DFT results

Crystal  Space group  System  Functional  Remark  Result
SrPdAs  P63/mmc  (11-20) surface, 6.4 Å film  HISS  -  density of electronic states g(E) within roughly 0.2 eV on either side of the Fermi level 0.478 states/eV per atom
ZrSnSe4  -  neutral Se vacancy (site 2 of 3) in a sheet, 36-atom cell, from the pure elements  SevenNet-l3i5 (machine-learned potential)  -  energy of formation 1.49 eV
HfTi2Sb  -  (001) film, about 8 Å thick (on the ordered crystal's own axes)  r²SCAN  -  density of electronic states g(E) within roughly 0.2 eV on either side of the Fermi level 1.199 states/eV per atom
ordered Sr0.7Ca0.3  P-1, triclinic  Ba at the Sr position (site 2 of 4), 1 in 21  GGA-PBEsol  -  substitution energy 0.04 eV
SnGe2Si4  C2, monoclinic  P at the Si position (site 2 of 8), 1 in 16  rev-vdW-DF2  doubtful: it includes the strain energy of another functional's geometry  substitution energy 0.41 eV
TiCrN  P4/nmm, tetragonal  -  r²SCAN  -  density of electronic states g(E) within roughly 0.4 eV on either side of the Fermi level 0.513 states/eV per atom
BaSrLa2V2O8  Amm2, orthorhombic  -  GGA-PBEsol  -  formation enthalpy -2.93 eV/atom
Ba2Au4Sn3Sb  C222, orthorhombic  Ag at the Au position (site 1 of 3), 1 in 12  GGA-PBEsol  -  a 6.770 Å; lattice parameter b 6.796 Å; lattice constant c 11.18 Å; average bond length at the dopant site (4 nearest neighbors) 2.802 Å; per-atom volume change ΔV/V0 0.032 %